{"compound": "amorphous AlF3", "system": "reaction Al(NMe2)2* + F* → Al vacancy + AlF(NMe2)2(g) at a top Al atom (originally bonded to 5 F), 1.39 nm² cell", "method": "RPBE//r2SCAN+rVV10", "remark": "not checked against measurements; one site of one small amorphous model", "etch product desorption energy [eV]": 1.53}